Compound & Symmetry & Case & Functional & Result \\
\hline
Nb2MoB2 & P4/mbm & - & r2SCAN & net magnetization 0.0 μB/atom \\
NaIn(OH)$_4$ & P1, no. 1 & - & PBEsol & atomic volume 9 Å3/atom \\
strontium zirconium trioxide (SrZrO$_3$) & R-3c, no. 167 & - & G0W0 from r²SCAN & minimum over k of E$_c$(k) − E$_v$(k) in r2SCAN-based G0W0 6.00 eV; offset of the smallest direct gap above the band gap in G0W0 starting from r2SCAN 0.13 eV \\
ScCuSn & P63mc & - & r²SCAN+rVV10 & ΔE$_f$ -0.6 eV atom⁻¹ \\
gallium germanium telluride (GaGeTe) & P-3m1, no. 164 & - & r²SCAN+rVV10 & CBM effective mass 0.10 m_e \\
Sr2CaF6 & Immm & - & r2SCAN & high-frequency relative permittivity 2.17; min. optical phonon freq. 117 cm⁻¹; highest phonon frequency 421 cm⁻¹ \\
GaSnO(BO3) & Pnma & gap: G0W0 & the Bethe-Salpeter equation (on r²SCAN's bands) & S$_1$ exciton binding energy (BSE) 0.748 eV; energy offset ΔE of the lowest optically bright exciton from the lowest singlet state 59 meV; offset above S$_1$ of the lowest singlet exciton that is not optically dark 59 meV; total oscillator strength density of the lowest-lying bright exciton 4.94 per nm³; oscillator strength of the first bright exciton along its strongest polarization direction 14.8 per nm³; singlet–triplet energy gap ΔE$_{ST}$ 540.5 meV \\
Pd$_9$In$_2$Sn & P4/mmm, no. 123 & - & r2SCAN & mean interband contribution to Im ε between 800 and 2500 nm 29.7; average 700–1350 nm optical absorption per particle volume for a small spherical nanoparticle in water 3.7 μm² per μm³; average 400–700 nm optical absorption per particle volume for a small spherical nanoparticle in water 15.2 μm² per μm³ \\